Simulation summary

Calculations on Co$_5$Ni$_2$SiGe$_3$ (P$\bar{6}$m2, no. 187) (under an applied pressure of 12 GPa) with GGA-PBEsol yield a length of lattice vector a of 3.822 Å, a unit cell dimension c of 9.560 Å, a mass density of 9.034 g/cc, a mean NN distance of 2.266 Å, a minimum first-shell distance around Si of 2.207 Å and a longest center-to-vertex distance in the Si coordination polyhedron of 2.499 Å.
With GGA-PBEsol, we obtain for Pb$_3$Ge$_3$WO$_{12}$ (R3, no. 146) (-1% isotropic strain within the (0001) plane) a length of lattice vector a of 11.29 Å, a unit cell dimension c of 8.714 Å, a mass density of 6.291 g/cc, a mean NN distance of 1.857 Å, a minimum first-shell distance around Pb of 2.362 Å and a longest center-to-vertex distance in the Pb coordination polyhedron of 2.442 Å.
With rev-vdW-DF2, we obtain for Ge$_2$SbGaTe$_5$ (P3m1, no. 156) a length of lattice vector a of 4.195 Å, a unit cell dimension c of 16.72 Å, a mass density of 6.351 g/cc, a mean NN distance of 2.927 Å, a minimum first-shell distance around Te of 2.787 Å and a longest center-to-vertex distance in the Te coordination polyhedron of 3.189 Å.
Calculations on ordered MoS$_{0.75}$SeTe$_{0.25}$ (Cm, no. 8) (uniaxial strain ∥ [010]: +1.6%) with r2SCAN+D3(BJ) yield a length of lattice vector a of 26.47 Å, a unit-cell edge length b of 3.331 Å, a unit cell dimension c of 5.651 Å, a mass density of 6.301 g/cc, a mean NN distance of 2.469 Å and a minimum first-shell distance around Se of 2.512 Å.